First-principles data

cubic lithium vanadium telluride (Li3VTe4) (P-43m) by PBEsol → volume 33.8 Å³ per atom
cubic cesium silver thallium fluoride (Cs2AgTlF6) (Fm-3m) by r²SCAN+SOC → E_f -2.31 eV/atom
monoclinic molybdenum indium gallium oxide (Mo2InGaO6) (Pm) by N12-SX → magnetic moment 0.40 μ_B/atom
trigonal Al2 As2 B1 P1 (P3m1), ε_biax = +1% in the (0001) plane, all other strains zero by MACE-MPA-0 (machine-learned potential) → ΔE vs. the undeformed cell 2.066 meV atom⁻¹, direction-averaged in-plane stress σ_ip (positive for tension) 1.674 GPa
MgTi2O4 (Fd-3m), +2% uniaxial strain along [001] by vdW-DF-C09 → volume 10.9 Å³ per atom
tetragonal intermetallic TiRhCu2 (I4/mmm) by PBEsol+SOC → electronic density of states near the Fermi level (within about 0.2 eV) 0.406 states/eV per atom, mean Fermi speed 3.965 10⁵ m/s
Bi2O2S (Pnnm) by BEEF-vdW → volume 18.6 Å³ per atom
rhombohedral H2 I1 La1 (R-3m) by HSE06+D3(BJ) → computed band gap 3.03 eV
tetragonal intermetallic AuAg3 (I4/mmm) by HSE06 (remark: without LO-TO splitting) → highest optical phonon frequency at Γ 154 cm-1
Pd3TeS3Se2 (Cm) by r²SCAN-L (remark: doubtful: it includes the strain energy of another functional's geometry) → E_f -0.25 eV/atom
InGa3P2Sb2 (Pm) by HSE06 → volume 25.7 Å³ per atom
tetragonal zinc silver germanide (Zn4Ag4Ge) (I4/mmm) by HISS → computed band gap 0.00 eV
tetragonal Br1 Cl4 I1 Rb2 S1 (I4mm) by PET-MAD-S 1.6 (machine-learned potential) → lowest zone-centre optic mode frequency (negative when imaginary) 26.44 cm-1
B20 cobalt monosilicide (P2_13) by PBEsol+DMFT → maximum dynamically screened moment of a d shell in the paramagnetic state 0.086 Bohr magnetons, maximum equal-time d-shell moment 1.315 Bohr magnetons, quasiparticle mass enhancement factor m*/m_b 1.280
tetragonal intermetallic Ta2Ti (I4/mmm) by HSE06 → electronic density of states near the Fermi level (within about 0.2 eV) 1.403 states/eV per atom, mean Fermi speed 4.429 10⁵ m/s
orthorhombic intermetallic NbCuZn (Cmcm), at the lattice parameters of NbIrZn by r2SCAN → electronic density of states near the Fermi level (within about 0.2 eV) 0.730 states/eV per atom